amorphous Si3N4 with 4.3 NH2 and 4.3 NH per nm², reaction [C2H2N3]* + MoCl5 → Cl* + [C2H2N3]MoCl4 at a full inhibitor layer of 1,2,4-triazole (bound by triazole + NH2* → C2H2N3* + NH3; 3.4 per nm²), less one molecule per cell,, 1.16 nm² cell, gas at 10 Pa / transition-state theory on r²SCAN+rVV10 (remark: not checked against measurements; its edge-sharing tetrahedra may be unusually reactive; one patch of a glass that a learned potential made; the slab has a lower form; with estimated vibrations) / log10(A / s⁻¹) for the reaction from the adsorbed state at 400 °C: 13.2 / lg(k/s⁻¹) for the reaction starting from the adsorbed state, 400 °C: -2.4
clean Cu(111) surface, reaction [CH3S]* + HfCp(NMe2)3 → NMe2* + [CH3S]Hf(C5H5)(NMe2)2 (HfCp(NMe2)3 = (cyclopentadienyl)tris(dimethylamido)hafnium) at a full inhibitor layer of methanethiol (bound by MeSH → CH3S* + ½ H2; 6.1 per nm²), less one molecule per cell,, 1.48 nm² cell, gas at 10 Pa / transition-state theory on r²SCAN+rVV10 (remark: not checked against measurements; with estimated vibrations) / log10(A / s⁻¹) for the reaction from the adsorbed state at 250 °C: 12.7 / lg(k/s⁻¹) for the reaction starting from the adsorbed state, 250 °C: -0.8